Simulation summary

compound; symmetry; functional; high-frequency edge of the phonon DOS [1/cm]; frequency of the highest longitudinal optical (LO) mode at the Γ point [1/cm]; phonon band center [1/cm]; T_D derived from the average phonon frequency [K]; largest gap in the phonon spectrum [1/cm]; vibrational zero-point energy [meV atom⁻¹]
B2InO6Y; #148; r²SCAN; 1379; 1379; 513; 984; 283; 95.4